Calculated properties

Crystal; Symmetry; Case; Method; Remark; Result
monoclinic MgB2F8; C2/m; 2D form, 2 layers thick; r²SCAN+D3(BJ); doubtful; mean spacing of the layers 5.627 Å
MoCo2Al; P4/mmm; (110) surface, 7.6 Å film; r2SCAN; -; surface energy 2.90 J/m²
trigonal Cu2FeAlO4(11-20); P-3m1; 5.6 Å slab; HSE06; doubtful: it includes the strain energy of another functional's geometry; surface energy 0.95 J/m²
tetragonal Ca8AuBi5; I-4; neutral Ca on the Bi site (site 2 of 2), supercell of 28 atoms; optB86b-vdW; doubtful; "net spin moment of the cell 0.382 μB; largest spin moment on one atom 0.025 μB"